formula	space group	case	theory	bulk modulus [GPa]
ScAgZnAl	F-43m	-	HSE12	94
PtIrTi6	Pm-3	-	SevenNet-l3i5 (machine-learned potential)	172
C8Br8O2Te2	P-1	-	rVV10	15
ZnCu2PdY4	R-3m	-	DFT (r2SCAN)	77
Pt2FeCr	C2/m	-	PET-OMat-S (machine-learned potential)	238
InBi3S6	R3m	-	MACE-MPA-0+D3(BJ) (machine-learned potential)	36
Pt3Al3Ti2	R-3m	-	PET-OMat-S (machine-learned potential)	152
Pb7Ir2Ca	I4/mmm	-	hybrid DFT (HSE06)	66
Mg6Mo	Fm-3m	-	DFT-PBEsol	52
Mg3Co2Mn	P4/mmm	-	DFT (r2SCAN)	66
LiAuS	Cmcm	-	DFT-PBEsol	27
Cu3Pt2Co2	R3m	-	EAM (force field)	162
Ga2PdPtZr2	P-6m2	-	SevenNet-l3i5 (machine-learned potential)	134
Ti4MoN5	I4/mmm	on the lattice of HfTi4N5	DFT-PBEsol	262
CSe2	P42/mnm	-	r2SCAN+D3(BJ)	5
C12H8N2S4	P-1	-	rVV10	19